DFT results

* monoclinic PtPdTe4 (platinum palladium telluride) (P2_1/c, #14), (010) slab, 13.5 Å film: DFT (PBE) (remark: doubtful: it includes the strain energy of another functional's geometry) surface energy σ 0.18 J/m²
* Pd4Ni2Si3 (Amm2), (010) surface, 10.6 Å film: DFT (PBEsol) surface energy σ 2.14 J/m²
* monoclinic Ni-Cu compound NiCu5 (C2/m, #12), (010) slab, 3.8 Å film: DFT (PBEsol) surface energy σ 1.95 J/m²
* cotunnite F2Sr, (010) slab, 5.7 Å film: DFT (PBE) (remark: doubtful: it includes the strain energy of another functional's geometry) surface energy σ 0.55 J/m² [experimental value: F2Sr (fluorite, Fm-3m): surface energy 0.42 J/m² (controlled cleavage)]
* trigonal NiCo2Ge2 (nickel cobalt germanide) (P3m1, #156), (11-20) slab, 7.7 Å film: PET-OMat-S (machine-learned potential) surface energy σ 1.38 J/m²
* YPdGe (F-43m), (110) surface, 9.1 Å film: PET-MAD-S 1.6 (machine-learned potential) surface energy σ 1.20 J/m²
* trigonal Al-Ni compound Al2Ni (P-3m1, #164), (11-20) slab, 9.7 Å film: DFT (PBEsol) surface energy σ 1.59 J/m²
* perovskite NaO3Sb (Pnma, #62), (100) slab, 8.2 Å film: DFT (PBEsol) surface energy σ 1.23 J/m²
* ilmenite LiNbO3, (0001) slab, 9.4 Å film: CHGNet 0.3.0+D3(BJ) (machine-learned potential) surface energy σ 0.49 J/m²
* orthorhombic ordered Ge0.5Si0.5O2 (Cmmm, #65), (100) slab, 12.3 Å film: r2SCAN+D3(BJ)-ATM surface energy σ 1.51 J/m²
* cubic Mg-Sc compound Mg3Sc (Pm-3m, #221), (111) slab, 7.8 Å film: DFT (r2SCAN) (remark: doubtful: it includes the strain energy of another functional's geometry) surface energy σ 0.95 J/m²
* orthorhombic ordered Mg0.5Zn0.5Te (Pmc2_1, #26), (110) slab, 11.6 Å film: PET-OMat-S (machine-learned potential) surface energy σ 0.23 J/m²
* tetragonal MoO2, (001) slab, 7.9 Å film: PET-OMat-S (machine-learned potential) (remark: doubtful: the cells may differ in a second way, such as a distortion that only some of them made, so their differences needn't come from the stated change) surface energy σ 1.72 J/m²
* tetrataenite (FeNi), (110) slab, 8.9 Å film: DFT (PBE) surface energy σ 2.35 J/m²
* rhombohedral Fe-Ni compound Fe5Ni (R-3m, #166), (11-20) slab, 5.8 Å film: MACE-MPA-0 (machine-learned potential) surface energy σ 1.35 J/m²
* MnFe3 (R-3m), (11-20) surface, 6.0 Å film: PET-OMat-S (machine-learned potential) surface energy σ 2.60 J/m²
* δ-H2Ti, (110) slab, 14.1 Å film: DFT (r2SCAN) surface energy σ 1.73 J/m²
* orthorhombic CoGeNiSi (Pmm2, #25), (110) slab, 4.5 Å film: SevenNet-0 (machine-learned potential) surface energy σ 0.87 J/m²
* tetragonal Ru-Cu-Ag compound RuCuAg (I4mm, #107), (100) slab, 5.2 Å film: DFT (PBEsol) surface energy σ 1.64 J/m²
* monoclinic Ru-Ga-Bi compound Ru2GaBi (P2_1, #4), (001) slab, 5.1 Å film: DFT (r2SCAN) (remark: doubtful: it includes the strain energy of another functional's geometry) surface energy σ 0.66 J/m²
* Nb (Im-3m), (111) surface, 8.6 Å film: DFT (LDA) (remark: doubtful: it includes the strain energy of another functional's geometry) surface energy σ 2.67 J/m² [experimental value: Nb (Im-3m): mean surface energy 2.21 J/m² (at melting point, in vacuum, zero creep)]
* tetragonal ordered Hf0.5Zr0.5C (P4/mmm, #123), (110) slab, 9.3 Å film: MACE-MPA-0 (machine-learned potential) surface energy σ 2.04 J/m²
* orthorhombic MgZn2O3 (magnesium zinc oxide) (Imm2, #44), (010) slab, 4.8 Å film: DFT (PBEsol) surface energy σ 1.11 J/m²
* monoclinic AlBN2 (Cm, #8), (010) slab, 5.3 Å film: DFT (PBE) (remark: doubtful: it includes the strain energy of another functional's geometry) surface energy σ 1.70 J/m²
* tetragonal SrFe2As2 (strontium iron arsenide) (I4/mmm, #139), (101) slab, 7.5 Å film: DFT (LDA) (remark: doubtful: it includes the strain energy of another functional's geometry) surface energy σ 1.35 J/m²
* hexagonal Ag-Zn compound AgZn2 (P6_3/mmc, #194), (10-10) slab, 8.8 Å film: DFT (r2SCAN) surface energy σ 1.00 J/m²
* Cu3Ti-type Cu3Sn, (100) slab, 6.4 Å film: DFT (LDA) (remark: doubtful: it includes the strain energy of another functional's geometry) surface energy σ 1.55 J/m²
* tetragonal Pt-Cu compound PtCu2 (I4/mmm, #139), (001) slab, 19.6 Å film: DFT (PBEsol) surface energy σ 1.87 J/m²
* tetragonal TaP (tantalum phosphide) (I4_1md, #109), (110) slab, 5.9 Å film: WC (remark: doubtful: it includes the strain energy of another functional's geometry) surface energy σ 2.61 J/m²
* monoclinic ordered Sn0.5Si0.5O2 (P2_1, #4), (001) slab, 9.4 Å film: DFT (PBE) surface energy σ 0.35 J/m²
* RbBiO2 (C2/c), (001) surface, 12.6 Å film: DFT (PBE) surface energy σ 0.25 J/m²
* CdHgS2 (P3m1), (11-20) surface, 8.3 Å film: Stillinger-Weber (force field) surface energy σ 0.79 J/m²